Task: estimate the MACE-MPA-0+D3(BJ) (machine-learned potential) result for ordered Hg$_{0.6}$Zn$_{0.4}$S (R3m, no. 160) (remark: without LO-TO splitting).
Answer: top zone-centre optical mode 320 1/cm

Task: estimate the PET-MAD-S 1.6 (machine-learned potential) result for Pd$_8$Ge (I4/mmm, no. 139).
Answer: formation energy from the elements -0.18 eV per atom

Q: What does LDA give for MgCdScN (P2/m)?
A: The average DOS within approximately ±0.4 eV of the Fermi level is 0.741 states/eV per atom.

Task: estimate the r²SCAN result for A15 V$_3$Ir (+2.4% (110) biaxial strain, out-of-plane dimension fixed).
Answer: strain-induced change in total energy 26.71 meV atom⁻¹ and avg. in-plane stress (+ = tension) 12.76 GPa

Task: estimate the HSE result for Ti$_2$Nb$_3$Co$_5$ (P4/mmm, no. 123).
Answer: formation energy from the elements 0.06 eV per atom

Q: What does PBEsol+SOC give for Bi$_2$FeScO$_6$ (P4/mmm, no. 123) (using the Bi$_2$FeAlO$_6$ cell parameters)?
A: The average DOS within approximately ±0.2 eV of the Fermi level is 0.430 states/eV per atom, the largest on-site spin moment is 1.289 μ_B and the maximum magnitude of the site-projected orbital moment is 0.096 μ_B.

Task: estimate the PET-OMat-S (machine-learned potential) result for CaNb$_2$S$_6$ (C2/m, no. 12) (-1% [100] uniaxial strain).
Answer: strain-induced change in total energy 0.412 meV atom⁻¹ and uniaxial stress σ (positive in tension) -0.543 GPa

Q: What does PBEsol+SOC give for Ru2Ni3PtAl6 (P4/mmm)?
A: The average DOS within approximately ±0.4 eV of the Fermi level is 0.390 states/eV per atom.